First-principles data

ZrO2:Ba (Pca2₁, 3.12% cation-site substitution, 1.56% of O sites vacant for charge balance), (001) film, equibiaxial strain +2%, one SQS realization, cell contents Zr31BaO63 / r2SCAN+rVV10 / mean Bader charge of Ba: 1.54 e / mean Bader charge of Zr: 2.69 e / mean Bader charge of O: -1.35 e